First-principles data

crystal  system  functional  remark  result
hydroxylated SiO2(101) in the α-cristobalite phase with 4.9 single (Q³) silanol sites per nm²  tricarbonyl(trimethylenemethane)ruthenium adsorbed on a full inhibitor layer of (dimethylamino)trimethylsilane (bound by SiMe3(NMe2) + H* → SiC3H9* + C2H7N; 2.5 per nm²), supercell area of 1.63 nm²  rev-vdW-DF2//r2SCAN+rVV10  not checked against measurements  molecular adsorption energy (negative if bound) -0.40 eV
bare TiN(100) slab  reaction Mo(cht)(CO)3 → C10H7MoO3* + H* (by C-H scission, on the surface's metal atoms; Mo(cht)(CO)3 = tricarbonyl(cycloheptatriene)molybdenum) at a full inhibitor layer of pyridine (bound by pyridine → C5H4N* + ½ H2; 4.5 per nm²), less one molecule per cell,, 10 Pa gas pressure, 1.78 nm² cell  transition-state theory on r2SCAN+rVV10  not checked against measurements; its electronic state is in doubt; with estimated vibrations  log10 of the forward prefactor in s⁻¹ at 250 °C, with the adsorbed state as the initial state 10.8; common logarithm of the forward reaction rate coefficient (per second, from the adsorbed state) at 250 °C -10.4
clean Ru(0001)  reaction [C4H10O3Si]* + Ru(tmm)(CO)3 → [C4H10O3Si]Ru(tmm)(CO)2* + CO (Ru(tmm)(CO)3 = tricarbonyl(trimethylenemethane)ruthenium) at a full inhibitor layer of butyltrihydroxysilane (bound by Si(nBu)(OH)3 → SiC4H11O3* + ½ H2; 5.1 per nm²), less one molecule per cell,, supercell area of 1.57 nm²  r2SCAN+rVV10  the reference layer relaxed to a lower form  Bader charge of the reacting O atom at the transition state -1.45 e; Bader charge of the reacting Ru atom at the transition state 0.89 e; Bader charge of the reacting C atom at the transition state 1.12 e
clean W(110)  dimethylbis(methylcyclopentadienyl)hafnium adsorbed on a full inhibitor layer of acetylacetone (enol) (bound by Hacac → C5H7O2* + ½ H2; 2.7 per nm²), supercell area of 1.48 nm²  optB88-vdW//r2SCAN+rVV10  not checked against measurements  molecular adsorption energy (negative if bound) -0.85 eV
bare amorphous Al2O3 surface  reaction [C6H6N]* + Ru(tmm)(CO)3 → [C6H6N]Ru(tmm)(CO)2* + CO (Ru(tmm)(CO)3 = tricarbonyl(trimethylenemethane)ruthenium) at a full inhibitor layer of aniline (bound by aniline → C6H6N* + H*; 2.7 per nm²), less one molecule per cell,, supercell area of 1.11 nm²  r2SCAN+rVV10  not checked against measurements; one patch of a glass that a learned potential made  ΔE, separated reactants → adsorbed products 0.94 eV; ΔE_rxn (separated reactants → separated products) 1.32 eV
a-HfO2 (F coverage: 6.7 nm⁻²)  reaction HfCl4 → HfCl3* + Cl*, supercell area of 1.19 nm²  HSE06-D3(BJ)//r2SCAN+rVV10  r2SCAN+rVV10 missed its lab check on barriers; a lower path may exist; an unconfirmed saddle; includes a rearrangement of the surface; one patch of a glass that a learned potential made; the saddle may be that of another motion; the slab has a lower form  activation energy from the adsorbed state 0.56 eV
clean Cu(111)  reaction Ru(tmm)(CO)3 → Ru(tmm)(CO)2* + CO* (Ru(tmm)(CO)3 = tricarbonyl(trimethylenemethane)ruthenium) at a full inhibitor layer of p-toluidine (bound by toluidine → C7H8N* + ½ H2; 4.0 per nm²), less one molecule per cell,, 10 Pa gas pressure, 1.48 nm² cell  transition-state theory on r2SCAN+rVV10  not checked against measurements; from a constrained structure, not a true saddle; the inhibitors move aside, over an unknown barrier; the top may be a constrained point on the way into the layer; with estimated vibrations  Arrhenius activation energy of the surface reaction starting from the adsorbed state at 250 °C 0.59 eV; log10 of the forward prefactor in s⁻¹ at 250 °C, with the adsorbed state as the initial state 12.1; common logarithm of the forward reaction rate coefficient (per second, from the adsorbed state) at 250 °C 6.4; lg(k_rev/s⁻¹), T = 250 °C 3.8; log10 of the one-way (forward) rate per site in s⁻¹ at 250 °C, with no reverse reaction -2.0
clean Co(0001)  H2O adsorbed on a full inhibitor layer of 3-hexyne (bound by hexyne → C6H9* + ½ H2; 3.4 per nm²), supercell area of 1.47 nm²  rev-vdW-DF2//r2SCAN+rVV10  r2SCAN+rVV10 missed its lab check on layers' densities and losses  molecular adsorption energy (negative if bound) -0.19 eV
β-Si3N4(0001) with Cl and NH coverages of 6.0 and 6.0 nm⁻²  RuO4 adsorbed, 10 Pa gas pressure, 1.50 nm² cell  transition-state theory on optB88-vdW//r2SCAN+rVV10  not checked against measurements  log₁₀ of the equilibrium fractional surface coverage of the undissociated molecule at 250 °C, reactions excluded -8.7
clean Mo(110)  H2 adsorbed on a full inhibitor layer of C6H6 (bound by C6H6 → C6H5* + ½ H2; 2.6 per nm²), supercell area of 1.54 nm²  r2SCAN+rVV10  this method missed its lab check on layers' densities and losses  molecular adsorption energy (negative if bound) -0.09 eV
θ-TaN(0001), with a full layer of NH in the places of the next N  MoCl5 adsorbed, supercell area of 0.89 nm²  RPBE//r2SCAN+rVV10  not checked against measurements; crowded by its periodic images; includes a change of the surface's moments; its electronic state is in doubt; the adsorbed molecule is an ion  molecular adsorption energy (negative if bound) -0.49 eV
clean Pt(111)  reaction [C4H9S]* + MoCl5 → Cl* + [C4H9S]MoCl4 at a full inhibitor layer of butanethiol (bound by BuSH → C4H9S* + ½ H2; 5.4 per nm²), supercell area of 1.67 nm²  r2SCAN+rVV10  -  Bader charge of the reacting Pt atom at the transition state 0.11 e; Bader charge of the reacting S atom at the transition state -0.34 e; Bader charge of the reacting Mo atom at the transition state 1.77 e; Bader charge of the reacting Cl atom at the transition state -0.49 e
amorphous MoO3 surface bearing 4.1 OH groups per square nanometer, a model of the native oxide on Mo metal  reaction Ru(tmm)(CO)3 → Ru(tmm)(CO)2* + CO (Ru(tmm)(CO)3 = tricarbonyl(trimethylenemethane)ruthenium) at a full inhibitor layer of butanethiol (bound by BuSH + OH* → C4H9S* + H2O; 4.1 per nm²), supercell area of 1.46 nm²  optB88-vdW//r2SCAN+rVV10  not checked against measurements; one patch of a glass that a learned potential made  ΔE, separated reactants → adsorbed products 0.86 eV